{"formula": "W monomer on a pseudomorphic Ag monolayer supported on W(110)", "xc": "transition-state theory on PBEsol with r²SCAN+rVV10's prefactor", "remark": "not checked against measurements; the clean slab's structure differs between functionals; the added element's arrangement is assumed", "Γ_hop per path in the easiest direction at 25 °C [s⁻¹]": 260000, "Γ_hop per path in the easiest direction at 100 °C [s⁻¹]": 6e+06, "Γ_hop per path in the easiest direction at 250 °C [s⁻¹]": 2.2e+08, "Γ_hop per path in the easiest direction at 400 °C [s⁻¹]": 1.6e+09}
{"formula": "chromium adatom on cobalt (0001)", "xc": "transition-state theory on RPBE", "remark": "the same calculation in r2SCAN+rVV10 missed its lab check on barriers; functionals disagree on its spin; only a scale, as the barrier is under 3 kT", "Γ_hop per path in the easiest direction at 100 °C [s⁻¹]": 1.3e+11, "Γ_hop per path in the easiest direction at 250 °C [s⁻¹]": 2.8e+11, "Γ_hop per path in the easiest direction at 400 °C [s⁻¹]": 4.4e+11}
{"formula": "single cobalt adatom on one pseudomorphic layer of Co on Cu(100)", "xc": "transition-state theory on PBEsol", "remark": "not checked against measurements; the added element's arrangement is assumed", "Γ_hop per path in the easiest direction at 25 °C [s⁻¹]": 0.020, "Γ_hop per path in the easiest direction at 100 °C [s⁻¹]": 14, "Γ_hop per path in the easiest direction at 250 °C [s⁻¹]": 26000, "Γ_hop per path in the easiest direction at 400 °C [s⁻¹]": 1.7e+06}
{"formula": "Co monomer on a monolayer of Pd strained pseudomorphically to Ru(0001)", "xc": "transition-state theory on PBEsol with r²SCAN+rVV10's prefactor", "remark": "not checked against measurements; the added element's arrangement is assumed; only a scale, as the barrier is under 3 kT", "Γ_hop per path in the easiest direction at 100 °C [s⁻¹]": 1.2e+11, "Γ_hop per path in the easiest direction at 250 °C [s⁻¹]": 2.7e+11, "Γ_hop per path in the easiest direction at 400 °C [s⁻¹]": 4.2e+11}
{"formula": "isolated Co adatom on Ta(110) under 3% biaxial tensile strain", "xc": "transition-state theory on PBEsol with r²SCAN+rVV10's prefactor", "remark": "not checked against measurements; functionals disagree on its spin", "Γ_hop per path in the easiest direction at 25 °C [s⁻¹]": 54, "Γ_hop per path in the easiest direction at 100 °C [s⁻¹]": 7800, "Γ_hop per path in the easiest direction at 250 °C [s⁻¹]": 2.3e+06, "Γ_hop per path in the easiest direction at 400 °C [s⁻¹]": 5.2e+07}
{"formula": "single adsorbed Rh atom on Rh(111) surface-alloyed with Sb to 25% of the top layer", "xc": "transition-state theory on PBEsol", "remark": "not checked against measurements; the added element's arrangement is assumed", "Γ_hop per path in the easiest direction at 25 °C [s⁻¹]": 2.7e+09, "Γ_hop per path in the easiest direction at 100 °C [s⁻¹]": 9.9e+09, "Γ_hop per path in the easiest direction at 250 °C [s⁻¹]": 4.4e+10}
{"formula": "a single Ag adatom on bare θ-TaN(0001), ending in Ta", "xc": "transition-state theory on RPBE with rev-vdW-DF2's prefactor", "remark": "the same calculation in r2SCAN+rVV10 missed its lab check on barriers; only a scale, as the barrier is under 3 kT", "Γ_hop per path in the easiest direction at 250 °C [s⁻¹]": 1.1e+11, "Γ_hop per path in the easiest direction at 400 °C [s⁻¹]": 2e+11}
{"formula": "single W adatom on the Mo(110) surface whose outermost layer is one-quarter In", "xc": "transition-state theory on r²SCAN+rVV10", "remark": "not checked against measurements; the added element's arrangement is assumed", "Γ_hop per path in the easiest direction at 25 °C [s⁻¹]": 1.8e-26, "Γ_hop per path in the easiest direction at 100 °C [s⁻¹]": 1.1e-18, "Γ_hop per path in the easiest direction at 250 °C [s⁻¹]": 7.8e-10, "Γ_hop per path in the easiest direction at 400 °C [s⁻¹]": 6.4e-05}
{"formula": "lone Cu adatom on two epitaxial Pt monolayers strained to the in-plane lattice of the underlying Ir(111)", "xc": "transition-state theory on RPBE with r²SCAN+rVV10's prefactor", "remark": "not checked against measurements; the added element's arrangement is assumed; only a scale, as the barrier is under 3 kT", "Γ_hop per path in the easiest direction at 250 °C [s⁻¹]": 1.2e+11, "Γ_hop per path in the easiest direction at 400 °C [s⁻¹]": 2.3e+11}
{"formula": "single Cu adatom on TiN(111), with a full layer of O in the places of the next N, and H on one O in three", "xc": "transition-state theory on rev-vdW-DF2 with r²SCAN+rVV10's prefactor", "remark": "the same calculation in r2SCAN+rVV10 missed its lab check on barriers; the adatom is only metastable, as it can react with the surface; an idealized termination", "Γ_hop per path in the easiest direction at 25 °C [s⁻¹]": 1.2e+11, "Γ_hop per path in the easiest direction at 100 °C [s⁻¹]": 2.7e+11}
{"formula": "a single Au adatom on Si(100)-(2×1), with one Cl on each dimer atom", "xc": "transition-state theory on rev-vdW-DF2 with r²SCAN+rVV10's prefactor", "remark": "the same calculation in r2SCAN+rVV10 missed its lab check on barriers; it lies within the top layers, so is no ordinary adatom; only a scale, as the barrier is under 3 kT", "Γ_hop per path in the easiest direction at 400 °C [s⁻¹]": 5.3e+10}